{"compound": "Y4Ca2Sb3N2", "space_group": "I4/mmm", "method": "r2SCAN+rVV10", "lightness in the CIE L*a*b* color space": 62, "CIELAB a* (+ red, − green)": 2, "b* (CIELAB color)": -3, "CIELAB chroma C*": 3}
{"compound": "IrRhZr", "space_group": "P63/mmc", "method": "r²SCAN", "lightness in the CIE L*a*b* color space": 78, "CIELAB a* (+ red, − green)": -1, "b* (CIELAB color)": -3, "CIELAB chroma C*": 4}
{"compound": "AuTa4C2P", "space_group": "P-6m2", "method": "r²SCAN", "lightness in the CIE L*a*b* color space": 78, "CIELAB a* (+ red, − green)": -1, "b* (CIELAB color)": 7, "CIELAB chroma C*": 7}
{"compound": "Ni5GaB", "space_group": "P4/mmm", "method": "r²SCAN", "lightness in the CIE L*a*b* color space": 83, "CIELAB a* (+ red, − green)": -1, "b* (CIELAB color)": 3, "CIELAB chroma C*": 3}
{"compound": "AlWRu2", "space_group": "P4/mmm", "method": "r²SCAN", "lightness in the CIE L*a*b* color space": 78, "CIELAB a* (+ red, − green)": 3, "b* (CIELAB color)": 1, "CIELAB chroma C*": 3}
{"compound": "AuPd4Se8", "space_group": "F-43m", "method": "r²SCAN", "lightness in the CIE L*a*b* color space": 78, "CIELAB a* (+ red, − green)": -1, "b* (CIELAB color)": 3, "CIELAB chroma C*": 3}
{"compound": "Y2RuPdC", "space_group": "P4/mmm", "method": "r²SCAN", "lightness in the CIE L*a*b* color space": 71, "CIELAB a* (+ red, − green)": 6, "b* (CIELAB color)": 4, "CIELAB chroma C*": 7}
{"compound": "Heusler MnFe2Si", "method": "r²SCAN", "lightness in the CIE L*a*b* color space": 76, "CIELAB a* (+ red, − green)": 2, "b* (CIELAB color)": -4, "CIELAB chroma C*": 4}